Calculated properties

HSE06 hybrid DFT gives MgAl10O16 (R3m) (-1.6% [1-100] uniaxial strain) a calculated Eg of 6.64 eV.
Experiment gives LaSb (NaCl type, Fm-3m) a band gap of 0 eV (a metal, no gap). HSE12 predicts that LaSb (F-43m) has a calculated Eg of 2.04 eV.